DFT results

In0.6875Al0.0625Ga0.25As0.6875P0.3125/InAs0.8125P0.1875 interface on a (001) InP substrate by HSE06 + spin-orbit coupling => electron barrier from the first layer into the second -0.207 eV, hole barrier from the first layer into the second -0.190 eV, theoretical first layer's gap 0.907 eV, theoretical second layer's gap 0.511 eV